Zr<sub>2</sub>MoWGe<sub>4</sub>Si<sub>4</sub> in Pmm2, 1 + 1 superlattice by r²SCAN => mean distance from Mo to its 10 nearest neighbours 2.761 Å